Simulation summary

AlAg (P2_13, cubic)
functional: PBE
lowest q = 0 optical phonon frequency ν_opt (minus sign if imaginary): 55.16 1/cm

AlIn2As2Sb (I-4m2, tetragonal)
functional: r2SCAN
lowest q = 0 optical phonon frequency ν_opt (minus sign if imaginary): 44.31 1/cm